ordered In$_{0.5}$Ga$_{0.5}$Te (P4/mmm, #123)
functional: GGA-PBE
energy of formation: -0.24 eV/atom

B$_{2}$NP (P-6m2, #187)
functional: vdW-DF
remark: doubtful: the gap is so narrow that the bands may be inverted
mean electron mass: 0.07 m_e

SnTiPb$_{2}$O$_{6}$ (Fm-3m, #225)
functional: GGA-PBEsol
bulk modulus: 172 GPa

YGa2AlN4 (Pm)
functional: HSE06@PBE
theoretical smallest direct gap: 3.435 eV

lutetium nickel borocarbide (I4/mmm, #139)
functional: optB88-vdW
density of states within about 0.2 eV of the Fermi level: 0.502 states/eV per atom

thortveitite-type cadmium diarsenate (C2/m, #12), -0.75% isotropic strain within the (001) plane
functional: GGA-PBE
energy relative to the unstrained cell: 0.513 meV/atom
mean in-plane stress, positive in tension: -0.731 GPa

Ge2Sb2Te5 (Cm), +3% uniaxial strain along [001]
functional: MACE-MPA-0 (machine-learned potential)
volume: 33.0 Å³/atom

zirconium orthogermanate (I-4m2, #119)
functional: GGA-PBEsol
shear modulus (Hill average): 54.60 GPa
Young's modulus (Hill average): 148.8 GPa
elastic constant C11: 307.4 GPa
elastic constant C12: 100.1 GPa
elastic constant C13: 136.7 GPa

ordered In$_{0.75}$Ga$_{0.25}$N (R3m, #160)
functional: GGA-PBEsol
volume: 14.5 Å³/atom

thortveitite-type manganous pyrophosphate, biaxially strained by +1% in the (100) plane, cell otherwise fixed
functional: DFT-LDA
net moment: 0.91 μB/atom

Nb3Si (P42/n), on the lattice of Zr3Si
functional: r²SCAN
density of states within about 0.4 eV of the Fermi level: 0.806 states/eV per atom

Mn$_{3}$Sr$_{2}$LiO$_{6}$ (Fmmm, #69)
functional: r²SCAN
theoretical gap between filled and empty bands at the mesh's k-points, which can be wider than the band gap (0 if under 0.1 eV): 0.22 eV

SnS2, sheet
functional: GGA-PBE
mean in-plane Young's modulus of the sheet: 65.19 N/m

Cr$_{2}$Ti$_{3}$N$_{5}$ (C2/m, #12), +0.8% isotropic strain within the (010) plane
functional: rVV10
net moment: 0.40 μB/atom

tetragonal Mo2B (I4/mcm), -1% biaxial strain in the (001) plane
functional: r²SCAN
lattice constant a: 5.490 Å
lattice constant c: 4.798 Å
density: 9.312 g/cm³
mean distance to the nearest neighbour: 2.365 Å
shortest distance from Mo to its first shell of neighbours: 2.365 Å
longest distance from Mo to its first shell of neighbours: 3.037 Å
experimental value: unstrained Mo2B (CuAl2 type (C16), I4/mcm): a = 5.54, c = 4.74 Å; unstrained Mo2B (I4/mcm): density = 9.1 g/cm³

RhCo (R-3m)
functional: MACE-MPA-0 (machine-learned potential)
volume: 13.0 Å³/atom